Computed values

| Compound | Symmetry | Case | Theory | Average electron effective mass (G0W0) [m_0] |
|---|---|---|---|---|
| Sc2Ti2O7 | Fd-3m | - | G0W0 from r²SCAN, with spin-orbit coupling where it matters, averaged at 300 K, over all directions | 1.341 |
| Sr2Ti3O8 | C2/m | - | G0W0 from r²SCAN, with spin-orbit coupling where it matters, averaged at 300 K, over all directions | 2.68 |
| ordered CdSe0.2S0.8 | P21 | start: r²SCAN, carriers: electrons | G0W0 from r²SCAN, with spin-orbit coupling where it matters, averaged at 300 K, over all directions | 0.159 |
| TiNb3O6 | R-3 | - | G0W0 from r²SCAN, with spin-orbit coupling where it matters, averaged at 300 K, over all directions | 3.21 |
| Ag2CdSiS4 | Pna21 | - | G0W0 from r²SCAN, with spin-orbit coupling where it matters, averaged at 300 K, over all directions | 0.223 |
| Ag2HgSnTe2S2 | C2 | - | G0W0 from r²SCAN, with spin-orbit coupling where it matters, averaged at 300 K, over all directions | 0.08 |
| AgHgSbSe2 | P21/m | - | G0W0 from r²SCAN, with spin-orbit coupling where it matters, averaged at 300 K, over all directions | 0.363 |
| Ag3VO4 | I-42m | - | G0W0 from r²SCAN, with spin-orbit coupling where it matters, averaged at 300 K, over all directions | 0.652 |
| Ag2CdSiSe2S2 | C2 | - | G0W0 from r²SCAN, with spin-orbit coupling where it matters, averaged at 300 K, over all directions | 0.187 |
| RhAs2 | P21/c | start: r²SCAN, carriers: electrons | G0W0 from r²SCAN, with spin-orbit coupling where it matters, averaged at 300 K | 0.69 |
| Cd5Te4Se | P3m1 | - | G0W0 from r²SCAN, with spin-orbit coupling where it matters, averaged at 300 K, over all directions | 0.163 |
| ZnAl2GeN4 | Pmn21 | - | G0W0 from r²SCAN, with spin-orbit coupling where it matters, averaged at 300 K, over all directions | 0.265 |